HSE06 on r²SCAN geometries predicts that an H atom (of a hydroxyl; nearest O at 0.972 and 2.04 Å; its O has In at 2.09 Å (which has 5 O), In at 2.28 Å (6 O), In at 2.41 Å (6 O)) at interstitial H (charge +1; as a hydroxyl; nearest metals In at 2.5 Å, In at 2.5 Å, In at 2.8 Å, In at 3.0 Å and In at 3.3 Å) in amorphous In-Ga-Zn oxide (In:Ga:Zn = 4:1:1) (remark: such values missed their lab check, which had only other elements; a learned potential made the glass) has a ²H C_Q of 0.283 MHz and an asymmetry parameter of the nuclear quadrupole interaction of 0.04. one-shot HSE06 on r²SCAN+rVV10 orbitals and geometries predicts that a free-standing AlN (100) thin film of 6 cation layers (body-centred tetragonal, P42/mnm) (Miller indices referred to a 5.3 × 5.3 × 3.1 Å cell, 2×1 surface cell, 3 H2O adsorbed per 33 Å² cell on each surface) (remark: not checked against measurements; sensitive to the arrangement of H; the k-mesh can miss a band edge) has an electron affinity from the bulk CBM, averaged over both surfaces of 0.85 eV. DFT-r2SCAN gives an O atom (bonded to 3 Ga; 3.59 Å from the defect) at an O vacancy holding one H (charge +1; as H on metal; the missing O was bonded to 3 Ga; nearest metals Ga at 1.7 Å, Ga at 2.1 Å, Ga at 2.3 Å, Ga at 3.3 Å and Ga at 3.3 Å) in amorphous Ga2O3 (remark: not checked against measurements; a learned potential made the glass; without the cell's charged background, about 0.2 eV higher per unit of positive charge; with the core hole its sign may differ) an initial-state O 1s binding energy relative to the average for oxygen in the defect-free film of 0.14 eV and a defect-induced initial-state shift in the O 1s binding energy of the same atom of 0.13 eV. DFT-r2SCAN predicts that ZnTe (F-43m) with N replacing 1.56% of the Te atoms (2.8×10²⁰ cm⁻³) (regular array of uncharged dopant atoms, r2SCAN+rVV10-optimized cell of the undoped host, spin-orbit effects omitted) (remark: the same calculation in HSE06 missed its lab check) has an absorption-edge blueshift of -0.132 eV, an optical effective mass of the valence-band holes of 0.528 m0 and a bare plasma frequency ωp of 0.852 eV. r²SCAN+rVV10 predicts that the ligand transfer F* + AlCl3 → Cl* + AlFCl2, which hands Cl to a top Al atom (originally bonded to 4 F and 2 O) on amorphous AlOF (surface unit cell of 1.39 nm²) (remark: one site of one small amorphous model; the saddle covers only part of the step; the saddle may be that of another motion; the starting site has a lower form) has a ZPE correction to the activation energy from the adsorbed state of 0.01 eV and a ZPVE correction to the saddle-point energy relative to isolated reactants of 0.05 eV. rev-vdW-DF2//r²SCAN+rVV10 predicts that the removal of one surface atom as ZnBr2(g) on initially bare wurtzite ZnO(10-10), after replacing 1.5 O per nm² by 2 Br each (1.34 nm² cell) (remark: not checked against measurements; a rebuilt layer, which a real surface needn't reach; an upper bound) has an energy required for removal at the least strongly held site found, any ligands being taken from the surface of 2.55 eV. HSE06 on r²SCAN geometries gives an O atom (bonded to 2 In and 1 Ga; 2.90 Å from the defect) at an O vacancy (charge +2; the missing O was bonded to 3 In; nearest metals In at 2.5 Å, In at 2.6 Å, In at 2.9 Å, Ga at 3.1 Å and In at 3.2 Å) in amorphous InGaO_x (In/Ga = 3/1) (remark: such values missed their lab check; a learned potential made the glass; includes a lasting rearrangement of the glass) a ¹⁷O C_Q of 4.14 MHz. r²SCAN+rVV10 in VASP predicts that a single Hf atom adsorbed on monolayer 1T-HfS2 (remark: this method missed its lab check on barriers; may depend on the cell and k-mesh; assumes that the spin changes freely along the path) has a minimum activation energy for surface diffusion by hopping of 0.839 eV.